Within r2SCAN meta-GGA, Sb substituting for Si (site 2 of 2) in alpha-SrSiO3 (space group C2/c) (1 in 6) is found to have a lattice parameter a of 12.31 Å, a lattice parameter b of 7.158 Å, a c-axis length of 11.14 Å, a mean dopant-site bond length (CN = 4) of 1.961 Å and a volume change per atom of 2.411 %. Within r2SCAN meta-GGA, a Hg atom occupying an Ag lattice site (5-fold site) in tetragonal Ag6GeO8S (space group I4_1/amd, no. 141) (site fraction 1/12) is found to have a lattice parameter a of 7.015 Å, a c-axis length of 18.31 Å, a mean dopant-site bond length (CN = 2) of 2.211 Å and a volume change per atom of 1.039 %. Within r2SCAN+rVV10, trigonal Bi4GeTe7 (space group P31m, no. 157) is found to have a lattice parameter a of 7.555 Å and a c-axis length of 24.26 Å. Within r2SCAN meta-GGA, a Nb atom occupying a Sc lattice site in 2H-CuO2Sc (site fraction 1/8) is found to have a lattice parameter a of 3.219 Å, a c-axis length of 11.38 Å, a mean dopant-site bond length (CN = 6) of 2.139 Å and a volume change per atom of 0.379 %. Within DFT (PBEsol), a Zr atom occupying an Y lattice site in hexagonal Y-Ru-Fe compound Y2RuFe3 (space group P6_3/mmc, no. 194) (site fraction 1/12) is found to have a lattice parameter a of 5.023 Å, a c-axis length of 8.532 Å, a mean dopant-site bond length (CN = 16) of 2.984 Å and a volume change per atom of -0.689 %. Within r2SCAN meta-GGA, a Cu atom occupying a Zn lattice site in rhombohedral HNaSeZn (space group R-3m, no. 166) (site fraction 1/8) is found to have a lattice parameter a of 3.981 Å, a c-axis length of 31.61 Å, an avg. dopant–NN distance of 1.532 Å and a volume change per atom of -0.999 %. trigonal InCdTiCl6 (indium cadmium titanium chloride) (space group P312, no. 149) was studied in r2SCAN meta-GGA, where its lattice parameter a equals 6.662 Å and its c-axis length equals 6.751 Å. Within r2SCAN meta-GGA, a S atom occupying an O lattice site (site 1 of 3) in monoclinic FLaMoO4 (space group C2/m, no. 12) (site fraction 1/16) is found to have a lattice parameter a of 9.783 Å, a lattice parameter b of 7.645 Å, a c-axis length of 7.359 Å, an avg. dopant–NN distance of 2.158 Å and a volume change per atom of 1.603 %. A Ge atom occupying an In lattice site (next to 6 Pd) in trigonal Y-Pt-Pd-In compound Y2PtPd3In2 (space group P3m1, no. 156) (site fraction 1/8) was studied in r2SCAN meta-GGA, where its lattice parameter a equals 4.544 Å, its c-axis length equals 8.968 Å, its mean dopant-site bond length (CN = 6) equals 2.640 Å and its volume change per atom equals -1.024 %. monoclinic ZrPtSe4 (zirconium platinum selenide) (space group C2/m, no. 12) was studied in HSE06+D3, where its lattice parameter a equals 14.22 Å, its lattice parameter b equals 3.727 Å, its c-axis length equals 12.43 Å, its density ρ equals 6.847 g/cc, its ⟨d_NN⟩ equals 2.564 Å and its lattice parameter β (conventional cell) equals 117.5 deg. monoclinic Ta-Pd compound TaPd7 (space group C2/m, no. 12) was studied in r2SCAN meta-GGA, where its lattice parameter a equals 5.588 Å, its lattice parameter b equals 5.588 Å and its c-axis length equals 8.224 Å. Within r2SCAN meta-GGA, rhombohedral Sc-Rh-Co-Pd compound Sc4Rh2CoPd (space group R-3m, no. 166) is found to have a lattice parameter a of 4.536 Å, a c-axis length of 22.20 Å, a density ρ of 6.938 g/cc, a ⟨d_NN⟩ of 2.718 Å and a shortest interatomic distance of 2.703 Å.